W4B3 in C2/m was studied in DFT (r2SCAN), where its V/N equals 11.5 Å^3/atom.
Within DFT (r2SCAN), Y2Sc3Rh2 in C2/c is found to have a V/N of 23.0 Å^3/atom.
ScGa15Al16As32 in I-42m was studied in r²SCANh, where its V/N equals 22.9 Å^3/atom.
Li2InAlTe4 in I-4 was studied in r²SCAN+rVV10, where its V/N equals 31.2 Å^3/atom.